First-principles data

hydroxylated monoclinic HfO2 (-111) facet with 2.3 terminal OH and 2.3 μ-OH groups per nm², surface Hf atom (bonded to 6 O, and to C of the adsorbate; 1.5 Å below the adsorbate-free surface's top heavy atom; one of 2 alike) beside intact adsorbed MgCp2, surface concentration Γ = 0.76 nm⁻² by r²SCAN on r²SCAN+rVV10 geometries (remark: partly dissociated, with a bond stretched by over 18%) => initial-state Bader charge of Hf (no core hole) 2.62 e, atoms-in-molecules (AIM) charge on Hf with the core vacancy present and its charge counted 2.69 e